crystal & space group & case & theory & remark & electron effective mass [m_e] & lab value \\
\hline
MgZnSe2 & Cm & -0.8% biaxial strain in the (100) plane & PBEsol & - & 0.15 & - \\
beta-tritin tetranitride & - & - & r2SCAN & - & 0.11 & - \\
orthorhombic ZnCdSSe & Pmm2, No. 25 & under uniaxial strain of +2.4% in the [010] direction & r2SCAN & - & 0.14 & - \\
orthorhombic PbBa$_{2}$P$_{2}$ & Cmc2$_{1}$, No. 36 & at the lattice parameters of Ba$_{2}$PbAs$_{2}$ & PBEsol & doubtful: the gap is so narrow that the bands may be inverted & 0.39 & - \\
B2 caesium iodide & - & - & GLLB-SC & - & 0.32 & electron mass = 0.42 m_e (CsCl type, band mass, not polaron mass) \\
rhombohedral ZrLi$_{2}$TeO$_{6}$ & R3, No. 146 & biaxially strained by -1.6% in the (0001) plane & LDA+SOC & - & 0.84 & - \\
WMoS4 & Cm & - & PBE & doubtful & 0.64 & - \\
orthorhombic ZnHgMgTe$_{3}$ & Imm2, No. 44 & under uniaxial strain of -2% in the [010] direction & PBEsol+U & - & 0.07 & - \\